Crystal; Space group; Theory; Average volume per atom [A^3/atom]
Hf3Fe2Co7; No. 166; r²SCAN; 13.3